First-principles data

We ran HSE06 on Cd4S3Se in Pmm2 and found that its formation energy is -0.78 eV per atom.